Computed values

According to rev-vdW-DF2 on r²SCAN+rVV10 geometries, the reaction Si-O + HCl → Si-Cl + H-O of one molecule with one Si-O bond in borophosphosilicate glass with three B and two P to 14 Si (modelled as Si28B6P4O75) (at one 1.61 Å bond picked as typical, with the attacked Si bonded to 4 O, and the leaving O to 2 Si at an angle of 150° to the bond) (remark: barely checked against measurements; the glass is a bond-switching model; probably about 0.2 eV too low, to judge by coupled cluster on molecules) has a saddle-point energy (isolated molecule + pristine glass taken as zero) of 1.60 eV and an E_act with respect to the molecule's most favorable state next to the bond of 1.93 eV. According to r²SCAN+rVV10 on r²SCAN geometries, a single Y interstitial in amorphous SiO2 containing one OH group for every six Si atoms (+1 charge state, average over supercells) (remark: not checked against measurements; the glass is a bond-switching model; a lower path may be missing; a saddle is unconfirmed) has a diffusion barrier for 10 Å of travel starting at the global-minimum site of 3.98 eV. At the r²SCAN molecular dynamics level, one impact of a neutral 50 eV Ar atom on reconstructed, unterminated β-Si3N4(0001) slab (normal incidence, aimed 0.1 Å from the highest atom (N), path passing 0.10 Å from N at the top and 1.47 Å from Si 0.6 Å below the top, slab at 0 K, depth below the host's highest atom (negative above)) (remark: one trajectory, not a mean) shows a distance of the incident particle from the nearest target atom 39 fs into the simulation of 2.09 angstrom, a distance of the incident particle from the nearest target atom 92.3 fs into the simulation of 2.78 angstrom, a distance of the incident particle from the nearest target atom 137 fs into the simulation of 2.70 angstrom, a distance of the incident particle from the nearest target atom 185.2 fs into the simulation of 3.05 angstrom and a distance of the incident particle from the nearest target atom 216.2 fs into the simulation of 3.80 angstrom. At the ωB97M-V/SMD//B3LYP-D4 level, the aqueous cleavage of the Si-Si bond of SiH(SiH3)2-SiH3 (a cluster model of silicon) by OH⁻ (6 further explicit waters, etchant at 1 mol/L, associative path) (remark: this method missed its lab check) shows a Gibbs free energy of the reactant complex relative to the separated reactants at 25 °C of 28.9 kJ mol⁻¹, a relative Gibbs energy of TS1 (Si-O formation, 25 °C, separated reactants taken as zero) of 48.4 kJ mol⁻¹, a relative Gibbs energy of intermediate 1 (adduct, 25 °C, separated reactants = 0) of 29.5 kJ mol⁻¹, a relative Gibbs energy of TS2 (Si-Si cleavage, 25 °C, separated reactants = 0) of 59.4 kJ mol⁻¹, a relative Gibbs energy ΔG of INT2 (bond cleaved, incoming group bound to the central atom, 25 °C, separated reactants as zero) of 45.1 kJ mol⁻¹ and a ΔG(TS3, H transfer) vs. separated reactants at 25 °C of 46.1 kJ mol⁻¹. At the r²SCAN level, an O atom (bonded to 1 In, 1 Ga and 1 Zn at 1.80 to 2.05 Å) in amorphous indium gallium zinc oxide with an atomic ratio of In:Ga:Zn = 2:1:2 (sample 7, generated by quenching, no defect introduced) (remark: such values missed their lab check; a learned potential made the glass) shows a C_Q(¹⁷O) of 4.88 MHz and a quadrupolar asymmetry parameter ηQ of 0.85. Measurements on Ti (hcp, P63/mmc) find a work function of 4.33 eV. According to r²SCAN+rVV10 on rescaled PBEsol geometries, the (11-27) surface plane of titanium (Ti) (P6_3/mmc, No. 194) (vicinal to (0001), no surface reconstruction) (remark: not checked against measurements) has an E_vac − EF of 3.65 eV. At the GGA-PBEsol level, a cluster of 6 Re atoms on the clean Ta termination of θ-TaN(0001) (lowest-energy structure lying parallel to the surface) shows a shortest Re-Re internuclear distance in the cluster of 2.40 angstrom, a minimum distance to surface Ta atoms of 2.45 angstrom, a net Bader charge of the cluster of -2.95 e, a μ_spin(cluster), Hirshfeld of 0.0 μ_B and an E_adh (vs. isolated cluster at its as-adsorbed geometry, positive if bound) of 25.33 eV. At the RPBE//r²SCAN+rVV10 level, the removal of one surface atom as SnF4(g) on initially bare rutile SnO2(110), after replacing 4.7 O per nm² by 2 F each (1.29 nm² cell) (remark: not checked against measurements; an upper bound; sensitive to the slab's thickness) shows a removal energy at the easiest site found, with any ligands taken from the surface of 3.71 eV. At the PBEsol ΔSCF on r²SCAN+rVV10 geometries level, an F atom (bonded to Xe, and to Ga of the surface) of intact adsorbed XeF2 on bare GaN(10-10) (coverage 1.01 per nm²) (remark: its lab check passed, but had no case like this; at best metastable, as a reacted form is lower; less sure, as electrons probably drifted into a level that the hole pulls down) shows a F 1s BE (vs. E_vac of the adsorbate-free surface, one-point calibration to experiment) of 689.61 eV. According to RPBE on rescaled r²SCAN geometries, interstitial N paired with F sitting off-centre in the Ru vacancy in ruthenium (Ru) (P6_3/mmc, No. 194) (96-site supercell, F–N distance 2.42 Å, no shared host neighbors, F coordinated by 3 Ru and N by 5 Ru) (remark: not checked against measurements; may include binding to the vacancy beside F; the interaction reaches far, so further shells and periodic images may matter) has an E_bind (> 0 attractive, < 0 repulsive) of 1.210 eV. At the HSE level, the complex formed by a native oxygen interstitial and hafnium at the lanthanum position in A-type lanthanum oxide (charge +2, spin 1/2, about C1 symmetry, nucleus: La with 8 O at 2.34 to 3.03 Å, 2.77 Å from the atom with the most spin) (remark: the isotropic part lacks core polarization) shows an A_iso(¹³⁹La) of -16.0 MHz and an axial component T of the ¹³⁹La A-tensor (A∥ = a_iso + 2T) of -1.08 MHz. At the GGA-PBEsol level, CoSi2 (Fm-3m) (fluorite-type structure, in tension along [211], other stresses relaxed) shows a σ_true (tension, ε = 1%) of 2.05 GPa, a σ_true (tension, ε = 2.5%) of 4.98 GPa, a σ_true (tension, ε = 5%) of 9.29 GPa and a σ_true (tension, ε = 7.5%) of 12.6 GPa. According to r²SCAN, the complex formed by titanium at the aluminum position and silicon at the aluminum position in aluminum nitride (AlN) (lowest-energy structure taken separately for each charge) (remark: not checked against measurements) has an algebraically smallest eigenvalue of Pij, the elastic dipole tensor, in the 0 charge state (positive if the crystal expands) of -0.4 eV, an intermediate eigenvalue of the elastic dipole tensor in charge state 0 (positive for lattice expansion) of 5.2 eV and an elastic dipole tensor, max. principal value (q = 0, > 0 for expansion) of 8.4 eV. According to HSE06 on r²SCAN geometries, an O atom (bonded to 2 In, 1 Ga and 1 Zn; 3.52 Å from the defect) at an O vacancy holding two H (charge 0; as two H on metals; the missing O was bonded to 1 In and 2 Ga; nearest metals Ga at 1.8 Å, In at 2.2 Å, Ga at 2.4 Å, Ga at 3.4 Å and Ga at 3.8 Å) in amorphous In-Ga-Zn oxide (In:Ga:Zn = 2:3:1) (remark: such values missed their lab check; a learned potential made the glass) has a C_Q(¹⁷O) of -2.67 MHz. At the PBEsol (partly with r²SCAN force constants) + T-matrix level, Pd on Si's site in 4H-SiC (P63mc) (4H polytype, hexagonal (h) Si site, charge +2) (remark: not checked against measurements; the defect's scattering is probably a little low; a charged defect's resonance can depend on the cell's size; from a small supercell, whose images affect the defect strongly) shows a lowest phonon resonance frequency (sharp or broad resonance) in the scattering phase shifts of 4.0 THz. At the GGA-PBEsol level, Th diffusion along the Σ3 (112)[1-10] symmetric tilt grain boundary in fcc Ir (remark: the same calculation in r2SCAN missed its lab check) shows an activation energy for diffusion along [1-10] (including any defect formation energy) of 2.84 eV, an activation energy for diffusion along [11-1] (including any defect formation energy) of 3.67 eV, a change in diffusion activation energy from bulk to boundary (direction of lowest activation energy) of -0.54 eV and an activation energy of the triple product sδD_gb minus that of bulk diffusion (easiest direction) of -2.47 eV.